When MgB₂C₂ [#58] (under +1.8% shear between [010] and [001]) is calculated with GGA-PBEsol, the calculated smallest direct gap is 1.698 eV.